LaAsTe [P4/nmm]; r²SCAN+rVV10; N(EF) including spin-orbit coupling 0.29 per eV per atom
GdYC₂I₂ [Cm]; r²SCAN+rVV10; N(EF) including spin-orbit coupling 0.27 per eV per atom
MnFe₂Pt₉ [P4/mmm]; r2SCAN; N(EF) including spin-orbit coupling 0.58 per eV per atom; cohesive energy with SOC 5.25 eV/atom
Y₆As₃TeS₂ [C2/m]; r2SCAN; N(EF) including spin-orbit coupling 0.33 per eV per atom
CuAu-type LiBi; r2SCAN; N(EF) including spin-orbit coupling 0.33 per eV per atom
FeRuIr6 [P4/mmm]; r2SCAN; N(EF) including spin-orbit coupling 0.73 per eV per atom; cohesive energy with SOC 6.22 eV/atom
Y₃BiSb₂ [P3̄m1]; r²SCAN+rVV10; N(EF) including spin-orbit coupling 0.13 per eV per atom
Eu₃OsO₇ [Cmcm]; r2SCAN; N(EF) including spin-orbit coupling 0.67 per eV per atom
HfCoAl₃ [Pnma]; r2SCAN; N(EF) including spin-orbit coupling 0.56 per eV per atom; cohesive energy with SOC 4.70 eV/atom
Tl₃MnPu₂Te₆ [C2/m]; r²SCAN+rVV10; N(EF) including spin-orbit coupling 0.45 per eV per atom
Ca₂Au [Pnma]; r2SCAN; N(EF) including spin-orbit coupling 0.65 per eV per atom
Pt₅CuSi [P4/mmm]; r2SCAN; N(EF) including spin-orbit coupling 0.69 per eV per atom; cohesive energy with SOC 5.24 eV/atom
ordered ScTe₀.₂₅Se₀.₇₅ [Pmmm]; r2SCAN; N(EF) including spin-orbit coupling 0.61 per eV per atom
Mo₂CoIr₅ [Amm2]; r2SCAN; N(EF) including spin-orbit coupling 0.64 per eV per atom
Na₃Np₃PuS₈ [R3̄m]; r2SCAN; N(EF) including spin-orbit coupling 0.45 per eV per atom
Ba₂Pt₄Zn₃In [P4̄m2]; r2SCAN; N(EF) including spin-orbit coupling 0.40 per eV per atom
Na₄CdTl₃ [P4̄m2]; r2SCAN; N(EF) including spin-orbit coupling 0.26 per eV per atom
Ba₂MnGaTe₅ [Cmc2₁]; r²SCAN+rVV10; N(EF) including spin-orbit coupling 0.23 per eV per atom
TiIrAl [P6̄2m]; r2SCAN; N(EF) including spin-orbit coupling 0.18 per eV per atom; cohesive energy with SOC 5.82 eV/atom
Sr₂Ca₆IrAu [Fm3̄m]; r2SCAN; N(EF) including spin-orbit coupling 0.65 per eV per atom
Na₃PaTi₂Te₆ [C2/m]; r²SCAN+rVV10; N(EF) including spin-orbit coupling 0.12 per eV per atom
YScAu₄ [P4/mmm]; r2SCAN; N(EF) including spin-orbit coupling 0.35 per eV per atom
K₂TlPbBr₆ [P2₁/c]; r²SCAN+rVV10; N(EF) including spin-orbit coupling 0.42 per eV per atom
Sr₂Pt₃Zn₆ [P6̄2m]; r2SCAN; N(EF) including spin-orbit coupling 0.32 per eV per atom
NbRhAu [I4mm]; r2SCAN; N(EF) including spin-orbit coupling 0.60 per eV per atom
Sr3In6Sn5 [Pmmn]; r2SCAN; N(EF) including spin-orbit coupling 0.35 per eV per atom
HgGa₂Po₄ [I4̄]; r²SCAN+rVV10; N(EF) including spin-orbit coupling 0.019 per eV per atom
ordered PtGe₀.₅Si₀.₅ [P2₁/m]; r2SCAN; N(EF) including spin-orbit coupling 0.24 per eV per atom
La2MgSn9 [P4/mmm]; r2SCAN; N(EF) including spin-orbit coupling 0.53 per eV per atom
BaSr₂Ag₂Sn₂ [R3̄m]; r2SCAN; N(EF) including spin-orbit coupling 0.12 per eV per atom
KPt₅Ge₂ [Immm]; r2SCAN; N(EF) including spin-orbit coupling 0.38 per eV per atom
BaPtBiSb [Cmcm]; r²SCAN+rVV10; N(EF) including spin-orbit coupling 0.39 per eV per atom